DFT results

Au4CaSi (Cmcm) by r²SCAN → ħω_p 4.68 eV, Fermi-surface rms average of v_F 6.77 ×10⁵ m/s, product of resistivity and mean free path 16.5 ×10⁻¹⁶ Ω m², minimum plasma frequency 3.55 eV, maximum plasma frequency 5.32 eV, best-axis ρλ 12.6 ×10⁻¹⁶ Ω m²
SrBa2Te2 (P4/mbm) by r2SCAN+rVV10 → ħω_p 0.79 eV, Fermi-surface rms average of v_F 2.28 ×10⁵ m/s, product of resistivity and mean free path 186 ×10⁻¹⁶ Ω m², minimum plasma frequency 0.77 eV, maximum plasma frequency 0.80 eV, best-axis ρλ 180 ×10⁻¹⁶ Ω m²
La3Ni (Pnma) by r²SCAN → ħω_p 2.13 eV, Fermi-surface rms average of v_F 2.26 ×10⁵ m/s, product of resistivity and mean free path 26.3 ×10⁻¹⁶ Ω m², minimum plasma frequency 2.07 eV, maximum plasma frequency 2.19 eV, best-axis ρλ 25.3 ×10⁻¹⁶ Ω m²
Sn2NiSc6 (P-62m) by r²SCAN → ħω_p 3.09 eV, Fermi-surface rms average of v_F 3.48 ×10⁵ m/s, product of resistivity and mean free path 19.5 ×10⁻¹⁶ Ω m², minimum plasma frequency 1.47 eV, maximum plasma frequency 4.93 eV, best-axis ρλ 8.14 ×10⁻¹⁶ Ω m²
Rh2Sb (Fm-3m) by r²SCAN → ħω_p 5.83 eV, Fermi-surface rms average of v_F 7.64 ×10⁵ m/s, product of resistivity and mean free path 11.4 ×10⁻¹⁶ Ω m²
Cu3Pd2Eu (P6/mmm) by r²SCAN → ħω_p 4.49 eV, Fermi-surface rms average of v_F 3.85 ×10⁵ m/s, product of resistivity and mean free path 13.1 ×10⁻¹⁶ Ω m², minimum plasma frequency 4.32 eV, maximum plasma frequency 4.57 eV, best-axis ρλ 12.4 ×10⁻¹⁶ Ω m²
Rh2BiTe3 (P-3m1) by r2SCAN+rVV10 → ħω_p 1.61 eV, Fermi-surface rms average of v_F 3.54 ×10⁵ m/s, product of resistivity and mean free path 73.7 ×10⁻¹⁶ Ω m², minimum plasma frequency 1.59 eV, maximum plasma frequency 1.61 eV, best-axis ρλ 72.5 ×10⁻¹⁶ Ω m²
Ga4Pt2Ba (Immm) by r²SCAN → ħω_p 5.11 eV, Fermi-surface rms average of v_F 7.59 ×10⁵ m/s, product of resistivity and mean free path 15.3 ×10⁻¹⁶ Ω m², minimum plasma frequency 4.01 eV, maximum plasma frequency 6.50 eV, best-axis ρλ 10.1 ×10⁻¹⁶ Ω m²
Li2Rh3B2 (Pbam) by r²SCAN → ħω_p 3.85 eV, Fermi-surface rms average of v_F 6.20 ×10⁵ m/s, product of resistivity and mean free path 22.6 ×10⁻¹⁶ Ω m², minimum plasma frequency 3.54 eV, maximum plasma frequency 4.29 eV, best-axis ρλ 18.4 ×10⁻¹⁶ Ω m²
LaYSe2 (R-3m) by r2SCAN+rVV10 → ħω_p 5.37 eV, Fermi-surface rms average of v_F 7.48 ×10⁵ m/s, product of resistivity and mean free path 13.5 ×10⁻¹⁶ Ω m², minimum plasma frequency 5.30 eV, maximum plasma frequency 5.51 eV, best-axis ρλ 12.9 ×10⁻¹⁶ Ω m²
PtRhSb6 (C2/m) by r2SCAN+rVV10 → ħω_p 2.39 eV, Fermi-surface rms average of v_F 3.22 ×10⁵ m/s, product of resistivity and mean free path 30.8 ×10⁻¹⁶ Ω m², minimum plasma frequency 2.17 eV, maximum plasma frequency 2.60 eV, best-axis ρλ 26.6 ×10⁻¹⁶ Ω m²
BiPtMg2 (P4/mmm) by r²SCAN → ħω_p 7.57 eV, Fermi-surface rms average of v_F 11.2 ×10⁵ m/s, product of resistivity and mean free path 10.5 ×10⁻¹⁶ Ω m², minimum plasma frequency 6.56 eV, maximum plasma frequency 8.02 eV, best-axis ρλ 9.58 ×10⁻¹⁶ Ω m²